Simulation summary

When a Ti dopant on a vanadium site (Ti<sub>V</sub>) (site 1 of 2) in Mo<sub>3</sub>V<sub>4</sub> in R-3m, no. 166 (1 in 16) is calculated with TM, the average DOS within approximately ±0.4 eV of the Fermi level is 1.033 states/eV per atom.
We ran rMS-RPBEl on Cu<sub>2</sub>ZnZr in Fm-3m, no. 225 and found that its average DOS within approximately ±0.4 eV of the Fermi level is 0.365 states/eV per atom.
We ran BEEF-vdW on V substituting for Pt in L12 Fe3Pt in Pm-3m (1 in 8) (remark: doubtful) and found that its average DOS within approximately ±0.4 eV of the Fermi level is 1.101 states/eV per atom, its spin polarization near E<sub>F</sub> is -58.65 %, its net spin magnetisation per cell is 63.52 μB and its maximum local spin moment is 2.719 μB.
When a Mo dopant on a Sc site (MoSc) (12-fold site) in CSc<sub>4</sub>Se<sub>3</sub> in Cmmm, no. 65 (1 in 16) is calculated with DFT-r2SCAN, the average DOS within approximately ±0.4 eV of the Fermi level is 0.361 states/eV per atom.